| Compound | Symmetry | System | Method | Remark | Result |
|---|---|---|---|---|---|
| La2CoIr5Rh4 | Immm | - | MACE-MPA-0 (machine-learned potential) | doubtful: the cell and its end members may not have kept one structure | mixing enthalpy with respect to P6/mmm LaIr3Rh2 and P6/mmm LaCo3Rh2 -13.00 meV/atom |
| Mo4WAl | #12 | - | GGA-PBEsol | - | bulk elastic modulus 248 GPa |
| ordered Mg0.25Cd0.5Hg0.25Te | #121 | Ga(Hg) defect, site fraction 1/4 | r2SCAN+D3(BJ)-ATM | doubtful | total magnetization of the cell 0.500 Bohr magnetons; largest on-site spin moment 0.124 Bohr magnetons |
| Sc2CrH6 | #225 | (111) slab, 11.2 Å slab | HISS | doubtful: it includes the strain energy of another functional's geometry | surface energy γ 1.10 J/m^2 |
| YRu2Ga2B | #123 | - | PBEsol+DMFT | - | largest paramagnetic-state d-shell local moment at long times 0.045 Bohr magnetons; max. instantaneous d moment 1.467 Bohr magnetons |
| ordered Sn0.2Ge0.8S0.2Se0.8 | #8 | neutral V(Se) defect (site 4 of 4), 30-atom simulation cell, with respect to the elemental phases | SOGGA | doubtful: it includes the strain energy of another functional's geometry | defect formation energy 2.11 eV |
| Fe11Ge5 | #221 | neutral V(Ge) defect (site 1 of 3), 32 atoms per supercell | PBEsol+DMFT | - | largest paramagnetic-state d-shell local moment at long times 2.460 Bohr magnetons; max. instantaneous d moment 2.688 Bohr magnetons |
| Mg6Ga2N | Fm-3m | (111) surface, 9.9 Å film | r2SCAN meta-GGA | - | surface energy γ 0.77 J/m^2 |
| Rb2PtTe2 | #71 | (100) slab, 8.0 Å slab | r2SCAN meta-GGA | - | workfunction 3.34 eV |
| TiMoGe4 | - | (110)-oriented slab, slab thickness of about 8 Å, indexed in the ordered cell, Ge atoms nearest the surface replaced with Al | GGA-PBEsol | - | ⟨d_NN⟩ 2.545 Å; z_max − z_min of the atomic positions 7.987 Å; separation between a replacement atom and the closest atom in the rest of the thin film 2.479 Å |
| rock-salt ScN | Fm-3m | neutral N vacancy, 32-atom cell | rev-vdW-DF2 | - | density of states N(E) averaged over approximately E_F ± 0.4 eV 0.142 states/eV per atom |
| AgCu5 | #65 | (010) slab, 21.9 Å slab | HSE06 hybrid DFT | doubtful | density of states N(E) averaged over approximately E_F ± 0.2 eV 0.192 states/eV per atom |